DFT results

Calculations on the reaction Hf(NMe2)4 → Hf(NMe2)3* + NMe2* (Hf(NMe2)4 = tetrakis(dimethylamido)hafnium) at a full inhibitor layer of pyridine (bound by pyridine → C5H4N* + H*; 2.0 per nm²) on amorphous MoO<sub>3</sub> with an OH density of 4.1 nm⁻², as a model of native Mo oxide (A = 1.46 nm² per cell) with optB88-vdW//r²SCAN+rVV10 (remark: not checked against measurements; a surface atom is drawn up, over an unknown barrier; from a constrained structure, not a true saddle; its electronic state is in doubt; one patch of a glass that a learned potential made) yield an E<sub>TS</sub> relative to the separated reactants of -1.20 eV, an activation energy E<sub>a</sub> referenced to the adsorbed state of 0.12 eV and a ΔE‡ shift of the TS level by the inhibitor (inhibited − uninhibited, best site on each) of 0.17 eV.
Calculations on MoCl5 adsorbed on a full inhibitor layer of (dimethylamino)trimethylsilane (bound by SiMe3(NMe2) → SiC3H9* + C2H6N*; 1.1 per nm²), less one molecule per cell, on Mo(110), with half a layer of O in threefold hollows (2×1) (1.82 nm² cell) with r²SCAN+rVV10 yield a shortest Mo–O distance between the molecule and the surface (Mo in the molecule, O in the surface) of 2.21 angstrom, a shortest Cl–Mo distance between the molecule and the surface (Cl in the molecule, Mo in the surface) of 2.49 angstrom, a Mo height of the precursor above the pristine layer's top heavy atom of -0.6 angstrom and a q<sub>Bader</sub> of the adsorbed molecule of -0.95 e.
Calculations on MoCl5 adsorbed on a full inhibitor layer of 3-hexyne (bound by hexyne + H* → C6H11*; 2.8 per nm²) on wurtzite CoO(0001) with 5.7 bridging OH per nm² (a model of native cobalt oxide) (1.40 nm² surface unit cell, gas-phase pressure of 10 Pa) with transition-state theory on optB88-vdW//r²SCAN+rVV10 (remark: not checked against measurements; the adsorbed precursor is ionized, so this holds only at about one per cell; this method nearly closes the oxide's gap; with estimated vibrations) yield a log10 θ<sub>eq</sub> of the intact molecule at 400 °C, neglecting reactions of -4.2.
With transition-state theory on ωB97M-V//r²SCAN+rVV10, we obtain for ZrCl4 adsorbed on a full inhibitor layer of (dimethylamino)trimethylsilane (bound by SiMe3(NMe2) + H* → SiC3H9* + C2H7N; 2.5 per nm²) on amorphous HfO2 with 6.7 OH per nm² (1.19 nm² cell, gas at 10 Pa) (remark: not checked against measurements; one patch of a glass that a learned potential made; with estimated vibrations) a log10 θ<sub>eq</sub> of the intact molecule at 250 °C, neglecting reactions of -0.3.
With transition-state theory on r²SCAN+rVV10, we obtain for the reaction Hf(OtBu)4 → Hf(OtBu)3* + OtBu* (Hf(OtBu)4 = tetrakis(tert-butoxo)hafnium) on Ru(0001) surface covered by a quarter monolayer of oxygen on hcp sites in a (2×2) pattern (1.76 nm² surface unit cell, gas-phase pressure of 10 Pa) (remark: this method missed its lab check on sticking probabilities; includes a rearrangement of the surface; the product can fall back, so it assumes a further step that takes 1 s; the saddle covers only part of the step; the saddle may be that of another motion) a base-10 logarithm of the per-site net rate in s⁻¹ at 150 °C, assuming no competing reactions of 4.1, a base-10 logarithm of the per-site net rate in s⁻¹ at 250 °C, assuming no competing reactions of 4.0, a base-10 logarithm of the per-site net rate in s⁻¹ at 350 °C, assuming no competing reactions of 4.0 and a base-10 logarithm of the per-site net rate in s⁻¹ at 450 °C, assuming no competing reactions of 3.2.
Calculations on the initial uptake of (benzene)(1,3-cyclohexadiene)ruthenium with no inhibitor on clean Ru(0001) vs. hydroxylated m-ZrO<sub>2</sub>(-111) with 4.5 bridging OH/nm² (p<sub>precursor</sub> = 10 Pa) with transition-state theory on optB88-vdW//r²SCAN+rVV10 (no better than guessing on published processes) (remark: r2SCAN+rVV10 missed its lab check on sticking probabilities; first steps on ideal surfaces, not a film's selectivity; the limits are for a further step that takes 1 s or no time; this approach missed its lab check on selectivity; uptake on Ru(0001) may be too high; uptake on ZrO2 may be too low) yield a log10 uptake-rate ratio, Ru(0001) over ZrO<sub>2</sub>, at 150 °C (lower bound) of 7.9, a log10 uptake-rate ratio, Ru(0001) over ZrO<sub>2</sub>, at 250 °C (lower bound) of 7.5, a log10 uptake-rate ratio, Ru(0001) over ZrO<sub>2</sub>, at 350 °C (lower bound) of 7.3, an upper limit of log10(R_Ru(0001)/R_ZrO<sub>2</sub>) for uptake at 150 °C of 17.8, an upper limit of log10(R_Ru(0001)/R_ZrO<sub>2</sub>) for uptake at 250 °C of 15.4 and an upper limit of log10(R_Ru(0001)/R_ZrO<sub>2</sub>) for uptake at 350 °C of 13.7.
Calculations on HfCl4 adsorbed on a full inhibitor layer of (dimethylamino)dimethyl(3,3,3-trifluoropropyl)silane (bound by SiMe2(C2H4CF3)(NMe2) + H* → SiC5H10F3* + C2H7N; 2.1 per nm²) on amorphous SiO<sub>2</sub> with 4.1 OH/nm² (A = 1.45 nm² per cell) with optB88-vdW//r²SCAN+rVV10 (remark: not checked against measurements; one patch of a glass that a learned potential made; the slab has a lower form) yield a molecular adsorption energy (negative if bound) of -0.74 eV.
With r²SCAN+rVV10, we obtain for (cyclopentadienyl)tris(dimethylamido)hafnium adsorbed on a full inhibitor layer of (dimethylamino)dimethyl(octyl)silane (bound by SiMe2(nOct)(NMe2) → SiC11H26N* + CH3*; 1.3 per nm²) on bare W(110) (1.48 nm² cell) a closest-contact distance r<sub>min</sub> from adsorbate H to inhibitor H of 2.17 angstrom, a Hf height of the precursor above the pristine layer's top heavy atom of 0.4 angstrom and a q<sub>Bader</sub> of the adsorbed molecule of 0.01 e.
Calculations on the reaction Mo(CO)6 → Mo(CO)5* + CO* at a full inhibitor layer of hexafluoroacetylacetone (enol) (bound by Hhfac → C5HO2F6* + ½ H2; 2.8 per nm²), less one molecule per cell, on clean TiN(100) (1.78 nm² surface unit cell, gas-phase pressure of 10 Pa) with transition-state theory on r²SCAN+rVV10 (remark: not checked against measurements; its electronic state is in doubt; with estimated vibrations) yield a k<sub>B</sub> T² d ln k/dT for the reaction from the adsorbed state at 250 °C of 1.58 eV, a log10 of the pre-exponential factor for the reaction from the adsorbed state in s⁻¹ at 250 °C of 13.1, a log10(k/s⁻¹) from the adsorbed state at 250 °C of -2.2, a log10 k<sub>r</sub> (reverse reaction, k<sub>r</sub> in s⁻¹) at 250 °C of 6.6 and a lg(r<sub>f</sub> / s⁻¹) per site, reverse reaction excluded, T = 250 °C of -9.2.
Calculations on the reaction [C6H6N]* + Hf(MeCp)2Me2 → Me* + [C6H6N]Hf(MeCp)2Me (Hf(MeCp)2Me2 = dimethylbis(methylcyclopentadienyl)hafnium) at a full inhibitor layer of aniline (bound by aniline → C6H6N* + ½ H2; 5.4 per nm²) on Cu (111), bare (1.48 nm² surface unit cell, gas-phase pressure of 10 Pa) with transition-state theory on r²SCAN+rVV10 (remark: not checked against measurements; a surface atom is drawn up, over an unknown barrier; an inhibitor lifts off the surface, over an unknown barrier; an unconfirmed saddle; the separated products may be too high; with estimated vibrations) yield a base-10 logarithm of the per-site net rate in s⁻¹ at 150 °C, assuming no competing reactions of -24.1, a base-10 logarithm of the per-site net rate in s⁻¹ at 250 °C, assuming no competing reactions of -19.1 and a base-10 logarithm of the per-site net rate in s⁻¹ at 350 °C, assuming no competing reactions of -16.2.
With transition-state theory on optB88-vdW//r²SCAN+rVV10, we obtain for the reaction Mo(C6H6)(C6H6·H)* + H2 → MoH(C6H6)(C6H6·H)* + H* (with that H on an atom that held the fragment) on β-Si3N4(0001) with 6.0 OH and 6.0 NH per nm², carrying the product of O-H* + Mo(C6H6)2 → O-Mo(C6H6)(C6H6·H)* (1.50 nm² cell, gas at 10 Pa) (remark: not checked against measurements; a by-product's leaving isn't counted; a higher saddle may lie on the way; a lower path may exist; a product has no bond to the surface, and might desorb; other bonds change too; the product can fall back, so it assumes a further step that takes 1 s; the slab has a lower form; with estimated vibrations) a base-10 logarithm of the per-site net rate in s⁻¹ at 150 °C, assuming no competing reactions of -7.7, a base-10 logarithm of the per-site net rate in s⁻¹ at 250 °C, assuming no competing reactions of -7.8, a base-10 logarithm of the per-site net rate in s⁻¹ at 350 °C, assuming no competing reactions of -8.3 and a base-10 logarithm of the per-site net rate in s⁻¹ at 450 °C, assuming no competing reactions of -8.7.
With optB88-vdW//r²SCAN+rVV10, we obtain for the reaction Ru(dmbd)(CO)3 → Ru(dmbd)(CO)2* + CO (Ru(dmbd)(CO)3 = tricarbonyl(2,3-dimethylbutadiene)ruthenium) on NH<sub>2</sub>/H-terminated Si(100)-(2×1) (one of each per dimer, all NH<sub>2</sub> on the same side of the dimer row) (A = 1.18 nm² per cell) (remark: not checked against measurements) an energy of the adsorbed products relative to the separated reactants of 0.33 eV, an overall energy change of reaction from isolated reactants to isolated products of 0.52 eV and an energy required to desorb the gaseous product of 0.19 eV.
Calculations on the reaction [C6H7N]* + HfCl4 → [C6H7N]·HfCl4 at a full inhibitor layer of aniline (bound by aniline → aniline*; 0.9 per nm²) on amorphous Al<sub>2</sub>O<sub>3</sub> with 7.2 × 10¹⁴ F atoms/cm² (A = 1.11 nm² per cell) with optB88-vdW//r²SCAN+rVV10 (remark: not checked against measurements; one patch of a glass that a learned potential made; the slab has a lower form) yield an overall energy change of reaction from isolated reactants to isolated products of 1.28 eV.
Calculations on the reaction C3H9OSi* + H* → C3H10OSi at a full inhibitor layer of (dimethylamino)trimethylsilane (bound by SiMe3(NMe2) + H* → SiC3H9* + C2H7N; 2.5 per nm²) on Ru(0001) surface covered by disordered RuO<sub>2</sub> with 3.8 OH/nm² (Ru native-oxide model) (A = 1.57 nm² per cell) with transition-state theory on optB88-vdW//r²SCAN+rVV10 (remark: r2SCAN+rVV10 missed its lab check on layers' densities and losses; its electronic state is in doubt; one patch of a glass that a learned potential made; the loss may only thin the layer) yield a base-10 logarithm of the per-site net rate in s⁻¹ at 150 °C, assuming no competing reactions of -1.9, a base-10 logarithm of the per-site net rate in s⁻¹ at 250 °C, assuming no competing reactions of 2.2, a base-10 logarithm of the per-site net rate in s⁻¹ at 350 °C, assuming no competing reactions of 4.9 and a base-10 logarithm of the per-site net rate in s⁻¹ at 450 °C, assuming no competing reactions of 6.8.
With r²SCAN+rVV10, we obtain for the reaction O-H* + HfCp(NMe2)3 → O-Hf(NMe2)3* + CpH (HfCp(NMe2)3 = (cyclopentadienyl)tris(dimethylamido)hafnium) on amorphous InGaZnO<sub>4</sub> with 6.9 OH/nm² (A = 1.16 nm² per cell) (remark: one patch of a glass that a learned potential made; the slab has a lower form) a bond distance of the new Hf-O bond in the final state of 2.04 angstrom.
Calculations on bis(ethylcyclopentadienyl)ruthenium adsorbed on uncovered t-W<sub>2</sub>N(001), β-Mo<sub>2</sub>N prototype (A = 1.46 nm² per cell) with optB88-vdW//r²SCAN+rVV10 (remark: not checked against measurements; crowded by its periodic images; its electronic state is in doubt; the adsorbed molecule has a nearly broken bond; the slab has a lower form) yield a molecular adsorption energy (negative if bound) of -3.62 eV.